Simulation summary

| formula | symmetry | system | functional | result |
|---|---|---|---|---|
| CsAsSe2 | Pbca | Ge-on-As substitution | r2SCAN+rVV10 with HSE06 band edges | (−/0) level relative to the valence band maximum 0.95 eV; (−/0) level's depth below the conduction band minimum 1.05 eV |
| LaZnB5O10(10-2) surface | P21/c | terminated by LaO over BO, from the bulk band edges | HSE | CBM depth below vacuum -0.36 eV |
| Zr6CO(0001) surface | R32 | terminated by 3 Zr over C, 3 Zr and C | r²SCAN | electron work function 4.22 eV |
| lammerite (Cu3(AsO4)2) | P21/c | (010) slab, terminated by 2 O over Cu, from the bulk band edges | HSE | CBM depth below vacuum 4.40 eV |